Calculated properties

CdI2-type Te2Zr was studied in rev-vdW-DF2 (remark: doubtful), where its D(E) averaged from about 0.4 eV below to about 0.4 eV above EF equals 0.306 states/eV per atom.
The (11-20) surface of Hg2SeTe4Zn3 (space group R3m, rhombohedral) (8.7 Å slab) was studied in N12, where its E_vac − E_CBM equals 3.83 eV.